| formula | system | functional | remark | interatomic distance across the newly formed Ge–Cl bond in the relaxed product [Å] |
|---|---|---|---|---|
| hydrogen-passivated Si0.5Ge0.5(100)-(2×1) surface with a single H on every dimer atom | reaction Ge-H* + SiCl4 → Ge-Cl* + SiHCl3, 1.22 nm² supercell | r2SCAN+rVV10 | one random arrangement of the alloy | 2.19 |